Computed values

Within LAK on r2SCAN geometries, an O atom (bonded to 1 In, 1 Ga and 2 Zn; 3.76 Å from the defect) at interstitial H (charge +1; as a hydroxyl; nearest metals Ga at 2.4 Å, Ga at 2.7 Å, In at 2.7 Å, Zn at 2.8 Å and Ga at 2.9 Å) in a-In–Ga–Zn–O with cation ratio In:Ga:Zn = 2:3:1 (remark: such values missed their lab check; a learned potential made the glass) is found to have a C_Q(¹⁷O) of 2.76 MHz. An O atom (neighbours In at 2.06 Å (which has 4 O), In at 2.07 Å (5 O), In at 2.17 Å (5 O); 2.08 Å from the defect) at an O vacancy (charge +2; the missing O was bonded to 2 In and 1 Ga; nearest metals In at 2.3 Å, In at 2.4 Å, Ga at 2.6 Å, Zn at 3.4 Å and Ga at 3.5 Å) in a-In–Ga–Zn–O with cation ratio In:Ga:Zn = 3:1:2 was studied in r2SCAN meta-GGA (remark: such values missed their lab check; a learned potential made the glass), where its C_Q(¹⁷O) equals 5.63 MHz and its EFG tensor asymmetry equals 0.35. Within HSE06 on r2SCAN geometries, an O atom (bonded to 3 Ga at 1.86 to 1.87 Å) in non-crystalline Ga-Zn oxide of metal composition Ga:Zn = 5:1 (defect-free, quenched sample 2) (remark: such values missed their lab check; a learned potential made the glass) is found to have a C_Q(¹⁷O) of 5.78 MHz. Within r2SCAN meta-GGA, an O atom (bonded to 1 Ga and 2 Zn; 2.01 Å from the defect) at interstitial H (charge -1; as a hydroxyl; nearest metals Zn at 2.4 Å, Zn at 2.4 Å, Zn at 2.5 Å, Ga at 2.8 Å and In at 3.0 Å) in a-In–Ga–Zn–O with cation ratio In:Ga:Zn = 1:1:2 (remark: such values missed their lab check; a learned potential made the glass; it may ionize in a larger cell; metals trap two of the electrons, and in HSE06 such forms are almost never as stable as charge +1) is found to have a C_Q(¹⁷O) of 4.25 MHz and an EFG tensor asymmetry of 0.59. An O atom (bonded to 1 In and 3 Zn at 1.96 to 2.18 Å) in non-crystalline In-Zn oxide of metal composition In:Zn = 1:2 (defect-free, quenched sample 1) was studied in LAK on r2SCAN geometries (remark: such values missed their lab check; a learned potential made the glass), where its C_Q(¹⁷O) equals 1.63 MHz. Within r2SCAN meta-GGA, an O atom (bonded to 1 Ga and 2 Zn at 1.81 to 1.88 Å) in non-crystalline Ga-Zn oxide of metal composition Ga:Zn = 1:2 (defect-free, quenched sample 1) (remark: such values missed their lab check; a learned potential made the glass) is found to have a C_Q(¹⁷O) of 4.42 MHz and an EFG tensor asymmetry of 0.56. An O atom (bonded to 1 In and 3 Zn at 1.92 to 2.13 Å) (the lower in coupling of 2 such) in non-crystalline In-Zn oxide of metal composition In:Zn = 1:5 (defect-free, quenched sample 2) was studied in r2SCAN meta-GGA (remark: such values missed their lab check; a learned potential made the glass; the sign means little, as η is near 1), where its C_Q(¹⁷O) equals -1.38 MHz and its EFG tensor asymmetry equals 0.91. Within HSE06 on r2SCAN geometries, an O atom (bonded to 3 Ga; 2.59 Å from the defect) at an O vacancy (charge 0; the missing O was bonded to 3 Ga; nearest metals Ga at 1.5 Å, Ga at 1.6 Å, Ga at 2.3 Å, In at 3.1 Å and Ga at 3.4 Å) in non-crystalline In-Ga oxide of metal composition In:Ga = 1:5 (remark: such values missed their lab check; a learned potential made the glass) is found to have a C_Q(¹⁷O) of 6.73 MHz. Within LAK on r2SCAN geometries, an O atom (bonded to 1 Ga and 3 Zn; to 1 Ga and 2 Zn without the defect; 3.09 Å from the defect) at interstitial H (charge -1; as H on metal; nearest metals Zn at 1.6 Å, Ga at 1.7 Å, Zn at 3.0 Å, Zn at 3.2 Å and Ga at 3.3 Å) in amorphous InGaZnO4 (remark: such values missed their lab check; a learned potential made the glass; usually not the lowest form at this charge) is found to have a C_Q(¹⁷O) of 3.29 MHz. An O atom (bonded to 2 Ga and 1 Zn at 1.84 to 1.91 Å) in amorphous In-Ga-Zn oxide (In:Ga:Zn = 1:3:2) (defect-free, quenched sample 3) was studied in r2SCAN meta-GGA (remark: such values missed their lab check; a learned potential made the glass), where its C_Q(¹⁷O) equals 5.67 MHz and its EFG tensor asymmetry equals 0.36. Within r2SCAN with semicore states, an O atom (bonded to 3 In and 1 Zn at 2.05 to 2.15 Å) in amorphous In-Ga-Zn oxide (In:Ga:Zn = 3:1:1) (defect-free, quenched sample 1) (remark: such values missed their lab check; a learned potential made the glass) is found to have a C_Q(¹⁷O) of 3.67 MHz. An O atom (bonded to 2 In, 1 Ga and 1 Zn; 3.90 Å from the defect) at an O vacancy holding one H (charge -1; as H on metal; the missing O was bonded to 3 In and 1 Zn; nearest metals In at 1.7 Å, Zn at 2.1 Å, In at 2.5 Å, In at 2.6 Å and In at 3.4 Å) in a-In–Ga–Zn–O with cation ratio In:Ga:Zn = 5:1:3 was studied in HSE06 on r2SCAN geometries (remark: such values missed their lab check; a learned potential made the glass; it may ionize in a larger cell; metals trap two of the electrons, and in HSE06 such forms are almost never as stable as charge +1), where its C_Q(¹⁷O) equals -3.18 MHz. Within HSE06 on r2SCAN geometries, an O atom (bonded to 3 In and 1 Zn; 2.95 Å from the defect) at interstitial H (charge -1; as H on metal; nearest metals In at 1.8 Å, Zn at 2.3 Å, Zn at 2.7 Å, Zn at 2.9 Å and Zn at 3.0 Å) in non-crystalline In-Zn oxide of metal composition In:Zn = 1:1 (remark: such values missed their lab check; a learned potential made the glass; usually not the lowest form at this charge; includes a lasting rearrangement of the glass) is found to have a C_Q(¹⁷O) of 3.47 MHz. Within LAK on r2SCAN geometries, an O atom (bonded to 4 In; 2.77 Å from the defect) at an O vacancy (charge +2; the missing O was bonded to 1 In and 2 Ga; nearest metals Ga at 2.3 Å, In at 2.5 Å, Ga at 2.6 Å, In at 3.1 Å and In at 3.6 Å) in amorphous In-Ga-Zn oxide (In:Ga:Zn = 2:1:1) (remark: such values missed their lab check; a learned potential made the glass) is found to have a C_Q(¹⁷O) of -1.66 MHz. Within r2SCAN meta-GGA, an O atom (bonded to 1 Ga and 3 Zn; 2.86 Å from the defect) at an O vacancy (charge +2; the missing O was bonded to 1 In, 1 Ga and 1 Zn; nearest metals Zn at 2.1 Å, Ga at 2.7 Å, In at 2.9 Å, Zn at 3.4 Å and Ga at 3.5 Å) in amorphous In-Ga-Zn oxide (In:Ga:Zn = 1:2:1) (remark: such values missed their lab check; a learned potential made the glass; includes a lasting rearrangement of the glass; the sign means little, as η is near 1) is found to have a C_Q(¹⁷O) of -0.87 MHz and an EFG tensor asymmetry of 1. An O atom (bonded to 2 In and 2 Ga; 3.15 Å from the defect) at interstitial H (charge -1; as a hydroxyl; nearest metals Ga at 2.3 Å, Ga at 2.5 Å, In at 2.7 Å, Ga at 2.9 Å and In at 3.1 Å) in amorphous In-Ga oxide (In:Ga = 1:2) was studied in HSE06 on r2SCAN geometries (remark: such values missed their lab check; a learned potential made the glass; metals trap two of the electrons, and in HSE06 such forms are almost never as stable as charge +1), where its C_Q(¹⁷O) equals 1.71 MHz. An O atom (bonded to 2 In, 1 Ga and 1 Zn at 2.00 to 2.28 Å) in amorphous In-Ga-Zn oxide (In:Ga:Zn = 4:1:1) (defect-free, quenched sample 4) was studied in r2SCAN meta-GGA (remark: such values missed their lab check; a learned potential made the glass; the sign means little, as η is near 1), where its C_Q(¹⁷O) equals -4.26 MHz and its EFG tensor asymmetry equals 0.90. Within LAK on r2SCAN geometries, an O atom (bonded to 3 Ga at 1.82 to 1.85 Å) in amorphous Ga2O3 (defect-free, quenched sample 3) (remark: such values missed their lab check; a learned potential made the glass) is found to have a C_Q(¹⁷O) of 5.05 MHz. An O atom (of a hydroxyl; neighbours Zn at 1.98 Å (which has 5 O), In at 2.23 Å (5 O), In at 2.38 Å (6 O); H at 0.973 Å; 0.97 Å from the defect) at interstitial H (charge -1; as a hydroxyl; nearest metals Zn at 2.4 Å, In at 2.6 Å, In at 2.6 Å, In at 3.0 Å and In at 3.0 Å) in amorphous In-Ga-Zn oxide (In:Ga:Zn = 4:2:3) was studied in r2SCAN meta-GGA (remark: such values missed their lab check; a learned potential made the glass; it may ionize in a larger cell; metals trap two of the electrons, and in HSE06 such forms are almost never as stable as charge +1; includes a lasting rearrangement of the glass; the sign means little, as η is near 1), where its C_Q(¹⁷O) equals -6.06 MHz and its EFG tensor asymmetry equals 0.94. An O atom (bonded to 2 In and 2 Zn at 2.01 to 2.30 Å) in a-In–Ga–Zn–O with cation ratio In:Ga:Zn = 2:1:3 (defect-free, quenched sample 1) was studied in r2SCAN with semicore states (remark: such values missed their lab check; a learned potential made the glass), where its C_Q(¹⁷O) equals -1.86 MHz. Within r2SCAN meta-GGA, an O atom (bonded to 2 In and 1 Ga; 3.65 Å from the defect) at an O vacancy (charge 0; the missing O was bonded to 2 In and 1 Ga; nearest metals In at 1.8 Å, In at 2.3 Å, Ga at 3.0 Å, Ga at 3.1 Å and Ga at 3.3 Å) in non-crystalline In-Ga oxide of metal composition In:Ga = 1:1 (remark: such values missed their lab check; a learned potential made the glass) is found to have a C_Q(¹⁷O) of 5.94 MHz and an EFG tensor asymmetry of 0.45. An O atom (of a hydroxyl; neighbours Ga at 1.91 Å (which has 5 O), Zn at 1.97 Å (3 O); H at 0.970 Å; 0.97 Å from the defect) at interstitial H (charge -1; as a hydroxyl; nearest metals Ga at 2.4 Å, Zn at 2.4 Å, Zn at 2.7 Å, Zn at 3.1 Å and Zn at 3.2 Å) in non-crystalline Ga-Zn oxide of metal composition Ga:Zn = 1:1 was studied in r2SCAN meta-GGA (remark: such values missed their lab check; a learned potential made the glass; metals trap two of the electrons, and in HSE06 such forms are almost never as stable as charge +1; includes a lasting rearrangement of the glass; the sign means little, as η is near 1), where its C_Q(¹⁷O) equals 7.00 MHz and its EFG tensor asymmetry equals 0.86. Within HSE06 on r2SCAN geometries, an O atom (bonded to 3 Ga; 3.18 Å from the defect) at an O vacancy (charge 0; the missing O was bonded to 3 Ga; nearest metals Ga at 1.4 Å, Ga at 1.6 Å, Ga at 2.1 Å, Ga at 2.8 Å and Ga at 3.4 Å) in amorphous In-Ga-Zn oxide (In:Ga:Zn = 1:4:1) (remark: such values missed their lab check; a learned potential made the glass) is found to have a C_Q(¹⁷O) of 5.67 MHz. An O atom (bonded to 1 In and 3 Zn; 3.15 Å from the defect) at an O vacancy holding one H (charge +1; as H on metal; the missing O was bonded to 1 In and 3 Zn; nearest metals Zn at 1.9 Å, Zn at 1.9 Å, Zn at 2.5 Å, In at 2.7 Å and In at 3.3 Å) in amorphous In-Zn oxide (In:Zn = 1:3) was studied in r2SCAN meta-GGA (remark: such values missed their lab check; a learned potential made the glass; the structure isn't a minimum in HSE06), where its C_Q(¹⁷O) equals -3.00 MHz and its EFG tensor asymmetry equals 0.36. Within r2SCAN meta-GGA, an O atom (bonded to 3 In; 3.45 Å from the defect) at interstitial H (charge -1; as H on metal; nearest metals In at 1.8 Å, In at 1.9 Å, Ga at 3.1 Å, Ga at 3.3 Å and In at 3.3 Å) in amorphous In-Ga-Zn oxide (In:Ga:Zn = 10:1:1) (remark: such values missed their lab check; a learned potential made the glass; usually not the lowest form at this charge; includes a lasting rearrangement of the glass) is found to have a C_Q(¹⁷O) of 2.60 MHz and an EFG tensor asymmetry of 0.22. An O atom (bonded to 3 In and 1 Ga; to 2 In and 1 Ga without the defect; 2.70 Å from the defect) at an O vacancy holding two H (charge +2; as one H on metal and a hydroxyl; the missing O was bonded to 3 In and 1 Ga; nearest metals In at 2.1 Å, Ga at 2.1 Å, In at 2.4 Å, In at 2.6 Å and In at 3.3 Å) in non-crystalline In-Ga oxide of metal composition In:Ga = 2:1 was studied in HSE06 on r2SCAN geometries (remark: such values missed their lab check; a learned potential made the glass), where its C_Q(¹⁷O) equals 3.35 MHz. Within r2SCAN meta-GGA, an O atom (bonded to 1 In, 1 Ga and 1 Zn; 2.83 Å from the defect) at an O vacancy holding one H (charge +1; as H on metal; the missing O was bonded to 1 In, 1 Ga and 2 Zn; nearest metals Ga at 1.8 Å, Zn at 2.0 Å, In at 2.1 Å, Zn at 2.7 Å and Zn at 3.0 Å) in a-In–Ga–Zn–O with cation ratio In:Ga:Zn = 5:1:6 (remark: such values missed their lab check; a learned potential made the glass) is found to have a C_Q(¹⁷O) of 4.88 MHz and an EFG tensor asymmetry of 0.05. An O atom (bonded to 1 In, 1 Ga and 2 Zn; 2.84 Å from the defect) at an O vacancy holding one H (charge -1; as H on metal; the missing O was bonded to 1 In, 1 Ga and 2 Zn; nearest metals Ga at 1.9 Å, Zn at 2.0 Å, Zn at 2.3 Å, In at 2.9 Å and Zn at 3.5 Å) in a-In–Ga–Zn–O with cation ratio In:Ga:Zn = 1:3:6 was studied in HSE06 on r2SCAN geometries (remark: such values missed their lab check; a learned potential made the glass; it may ionize in a larger cell; metals trap two of the electrons, and in HSE06 such forms are almost never as stable as charge +1), where its C_Q(¹⁷O) equals -1.74 MHz. An O atom (bonded to 1 In, 1 Ga and 1 Zn; 2.78 Å from the defect) at interstitial H (charge -1; as H on metal; nearest metals Ga at 1.6 Å, Ga at 2.4 Å, Zn at 2.5 Å, Zn at 3.0 Å and In at 3.5 Å) in a-In–Ga–Zn–O with cation ratio In:Ga:Zn = 2:2:1 was studied in LAK on r2SCAN geometries (remark: such values missed their lab check; a learned potential made the glass; usually not the lowest form at this charge; includes a lasting rearrangement of the glass), where its C_Q(¹⁷O) equals 3.64 MHz.